First-principles data

crystal	space group	theory	result
Li4MgCd3	P-4m2, No. 115	DFT (r2SCAN)	mean Bader basin volume (Li) 4.1 Å³; mean Bader basin volume (Mg) 13.2 Å³; mean Bader basin volume (Cd) 40.5 Å³
Sr2Co2O5	C2, No. 5	hybrid DFT (HSE06)	calculated band gap 3.50 eV